DFT results

- the aqueous oxidation of the Ge-H bond of GeH(GeH3)2-H (a cluster model of germanium) by HO2⁻, 6 further explicit waters, etchant at 1 mol/L, one-step oxidation: B3LYP-D4/C-PCM (remark: this method missed its lab check; ωB97M-V's barriers for Ge and SiGe are far above those from measured etch rates) G(top) − G(bottom) at 25 °C for the two points that set the ωB97M-V barrier 106.5 kJ mol⁻¹
- SiO2/strained-Si0.75Ge0.25(001) (in-plane lattice constant of Si), O atom (bonded to 2 Si at 1.61 to 1.63 Å with an angle of 166°; 1.6 Å from the defect's centre; 0.4 Å into the amorphous SiO2 from the interface) at a Si dangling bond (backed by two Si and one O) (charge 0; spin moment 1 μB; 0.8 Å into the Si0.75Ge0.25 from the interface) in a stack: HSE06 ΔSCF (remark: atoms' shifts narrowly missed their lab check; one small model of the interface; the alloy is an ordered stand-in; the mean of any spin-split line) O 1s binding energy shift relative to the average inside the defect-free amorphous SiO2 -1.06 eV
- monoclinic zirconia, Si–O complex (Si_Zr–O_i), in the q = 0 charge state: r²SCAN (remark: such values missed their lab check, which had only other elements) initial-state Zr 3d core-level binding-energy shift relative to the perfect crystal (single atom 3.2 Å from the defect center, lower value of the 2 inequivalent sites at that distance) 0.04 eV, initial-state Zr 3d core-level shift (CLS, binding-energy scale) from pristine bulk for one atom in the shell 3.2 Å from the defect center, higher in value of the shell's 2 site classes 0.22 eV, Zr 3d EB(defective) − EB(pristine) in the initial-state picture for an atom 3.6 Å from the defect centre 0.13 eV, initial-state Zr 3d core-level binding-energy shift relative to the perfect crystal (single atom 3.8 Å from the defect center, lower value of the 2 inequivalent sites at that distance) -0.30 eV, initial-state Zr 3d core-level shift (CLS, binding-energy scale) from pristine bulk for one atom in the shell 3.8 Å from the defect center, higher in value of the shell's 2 site classes -0.02 eV
- polar orthorhombic (Pca21) HfO2, (011)-oriented layer strained biaxially by -1%, whole-crystal polarization flip by way of the tetragonal polymorph: r2SCAN+rVV10 average anion displacement relative to the cations 0.584 Å, mean effective charge of an anion over its switching displacement -1.96 e
- amorphous SiC:H with a hydrogen content of 42 at.% (simulation cell Si40C44H60), reaction Si-H + H2 → Si-H + H2 of one molecule with one Si-H bond, for one representative 1.48 Å bond, attacked Si with Si–H 1.48 Å and Si–C 1.84, 1.88 and 1.95 Å, leaving H bonded to 1 Si: r2SCAN on r2SCAN+rVV10 geometries (remark: not checked against measurements; the glass is a bond-switching model) insertion energy of the intact molecule from the gas phase to a site beside the bond in the empty glass 0.18 eV
- HCOOH on Si(100)-(2×1) bearing a NH2–H pair on every dimer in the same-side (non-alternating) arrangement along the row, coverage 0.85 per nm², reacted: 1 of its O on 1 Si, its C on 1 Si, inserted into a surface bond, and in the surface 1 Si-Si bond opened: HSE06-D3//r2SCAN+rVV10 (remark: not checked against measurements; other products may be lower) energy of reactive adsorption from the gas phase, negative for exothermic adsorption -0.95 eV
- NiAs-type CuSn (space group P63/mmc): r²SCAN (remark: not checked against measurements) area fraction of open FS sheets 62 %, fraction of the total Fermi surface area in closed hole pockets 20 %, closed electron pockets, proportion of FS area 18 %
- Al0.67Sc0.33N (wurtzite), Gd content 12.5% of cation sites, zero stress, one Al26Sc16Gd6N48 special quasirandom structure (SQS): r2SCAN+rVV10 (remark: this method missed its lab check) basal-plane high-frequency permittivity ε∞,11, 3 ∥ c 5.40, ε∞ parallel to c 5.60
- gas-phase reaction SnF3Cl → SnF3 + Cl: a collision-limit estimate on ωB97M(2)//PBE0-D3(BJ) (remark: not checked against measurements) log10 of the upper limit to the high-pressure-limit rate constant (s⁻¹) at 200 °C -21.8, log10 of the upper limit to the high-pressure-limit rate constant (s⁻¹) at 300 °C -15.0, log10 of the upper limit to the high-pressure-limit rate constant (s⁻¹) at 400 °C -10.3
- aluminum nitride, Ta at the Al position, neutral defect with 2 unpaired electrons, concentration 1 × 10²⁰ cm⁻³, T = 300 K, RTA: r2SCAN + T-matrix and Boltzmann transport (remark: this method missed its lab check; leaves out scattering by the defect's spin or reorientation) frequency at which the cumulative κL reaches 50% of its total 7.1 THz, phonon mean free path (MFP) at which cumulative κ reaches 50% of the total 42 nm
- substitutional H on an O site in amorphous indium zinc oxide (In/Zn = 1/3), EF = EC, 21 sampled sites capable of trapping electrons: HISS (remark: a learned potential made the glass; not checked against measurements) fraction of sites for which q = +1 is the stable charge state 100 %
- amorphous Ta2O5 with 4.7 OH per nm², reaction [C5H13O2Si]* + Ru(tmm)(CO)3 → [C5H13O2Si]Ru(tmm)(CO)2* + CO (Ru(tmm)(CO)3 = tricarbonyl(trimethylenemethane)ruthenium) at a full inhibitor layer of trimethoxy(propyl)silane (bound by Si(nPr)(OMe)3 + H* → SiC5H13O2* + CH4O; 1.6 per nm²), less one molecule per cell,, 1.27 nm² cell, gas at 10 Pa: transition-state theory on r2SCAN+rVV10 (remark: not checked against measurements; an unconfirmed saddle; one patch of a glass that a learned potential made; the slab has a lower form; with estimated vibrations) log10 of the forward prefactor in s⁻¹ at 250 °C, with the adsorbed state as the initial state 12.8, log10 k_fwd (k_fwd in s⁻¹, adsorbed reactant) at 250 °C -6.4
- beta-Si3N4 (space group P63/m), vacancy of N next to a vacancy of Si, on the N site with 3 Si neighbours at a mean 1.73 Å, net spin 1 μB at charge 0 and 0 μB at charge -1, in a metastable form at charge -1: DD-r2SCAN (remark: such values missed their lab check) photoluminescence linewidth at 0 K for recombination of a conduction-band electron with the defect in charge state 0 0.64 eV, emission FWHM at 0 K for hole capture in charge state -1 0.54 eV
- clean Si(001)-(2×1) with one Ge atom in the nearest equivalent top-layer site not bonded to the reaction site, reaction SiH2Cl2(g) → SiHCl2* + H* (dissociative adsorption) at the two atoms of one dimer (bare Si and bare Si), periodic surface cell, 2.36 nm²: r2SCAN+rVV10 (remark: this method missed its lab check on barriers) transition-state energy relative to the adsorbed state 0.25 eV, ΔETS with reactants at infinite separation as reference -0.25 eV, activation energy for the back reaction 2.12 eV, energetic span δE, max(Ej − Ei) with state j after state i 0.25 eV
- indium phosphide (space group No. 216), substitutional Si on the In sublattice at an anti-phase boundary on (110), laterally displaced from the ideal structure, net charge +1 e (e > 0): PBEsol on r2SCAN geometries (remark: not checked against measurements; the reference site may not be converged) ΔE_seg (site adjacent to the fault plane, nearest position, negative = segregation favored) -0.076 eV
- gas-phase dissociative electron attachment e⁻ + GeEtCl3 → GeEtCl2 + Cl⁻: r2SCAN-D4//ωB97X-D3(BJ) (remark: not checked against measurements) thermodynamic threshold energy at 0 K 0.36 eV
- borophosphosilicate glass with three B and two P to 14 Si (modelled as Si28B6P4O75), reaction P=O + NH3 → P(NH2)-OH of one molecule with one P=O bond, mean over 3 typical bonds: r2SCAN+rVV10 (remark: barely checked against measurements; the glass is a bond-switching model; probably about 0.2 eV too low, to judge by coupled cluster on molecules) reaction barrier measured from the free molecule and the empty glass 1.39 eV
- Cl⁻ formation from gaseous YCl2I by electron-induced ion-pair dissociation, leaving YClI⁺: PBE0-D3(BJ)//ωB97X-D3(BJ) (remark: not checked against measurements) thermodynamic threshold energy at 0 K 8.23 eV
- AlN (wurtzite), Sc content 33.3% of cation sites, zero stress, one Al32Sc16N48 special quasirandom structure (SQS): r²SCAN (remark: the same calculation in HSE06 missed its lab check) theoretical bandgap energy (counting any defect levels) 3.8 eV
- surface reaction CCHC_ads → CHC_ads + C_ads over Ru(0001): optB88-vdW//rev-vdW-DF2 (remark: not checked against measurements) energy of reaction with all species adsorbed separately -0.30 eV
- gas-phase reaction Al(N(CH3)2)3 → Al(N(CH3)2)2 + N(CH3)2: a collision-limit estimate on r2SCAN-D4//PBE0-D3(BJ) with Lindemann falloff (remark: not checked against measurements) common logarithm of an upper bound to k in s⁻¹ at 300 °C, N2 bath gas at 100 Pa -11.6
- elementary step PtF4* → PtF3* + F* on the Si-terminated (011) surface of PtSi (axes b < a < c): RPBE//rev-vdW-DF2 (remark: this method puts whole depositions too far uphill) energy of reaction with all species adsorbed separately -1.74 eV
- elementary step SiHF2* + * → SiHF* + F* on Ir(111): harmonic transition-state theory on optB88-vdW//rev-vdW-DF2 (remark: the same calculation in rev-vdW-DF2 missed its lab check on barriers) log10 of the forward rate constant in s⁻¹ at 200 °C -1.9, log10 of the forward rate constant in s⁻¹ at 300 °C 0.5, log10 of the forward rate constant in s⁻¹ at 400 °C 2.3, log10 kb (s⁻¹ per site, unit coverages) at 300 °C 10.1
- monoclinic ZrO2 of space group P21/c doped with Gd at a 3.12% cation-site fraction and F at a 1.56% anion-site fraction, zero stress, one Zr31GdO63F special quasirandom structure (SQS): DFT-LDA (remark: not checked against measurements) average ion-clamped dielectric constant ε∞ 5.24